Simulation summary

| Compound | Symmetry | Case | Theory | Remark | Result |
|---|---|---|---|---|---|
| 2H-WS2 | P63/mmc | Cl on S's site next to Re on W's site | r2SCAN meta-GGA | the donor level of Re_W is probably too deep | association energy for Cl_S (q = +1) + Re_W (q = 0) ⇌ (Cl_S-Re_W) (q = +1) (positive if bound) 0.39 eV; association energy for Cl_S (q = 0) + Re_W (q = 0) ⇌ (Cl_S-Re_W) (q = 0) (positive if bound) 0.93 eV |
| BiGaTe | Cm | N on Te's site, site 2a at 0.25 0 0.68 | r2SCAN+rVV10 with HSE06 band edges | - | (0/−) acceptor level above the valence band 0.17 eV; (0/−) acceptor level below the conduction band 1.33 eV |
| ZrTi3N4 | Pm-3m | dilute Mg solute | r2SCAN meta-GGA | it replaces Zr; with a chemical potential of -2.88 eV for the replaced atom | heat of solution ΔH_sol from the pure element -1.87 eV |
| Sc6Ru5Si (001) surface | Cmmm | terminated by Ru2Si over 3 Sc | r2SCAN meta-GGA | - | work function 4.53 eV |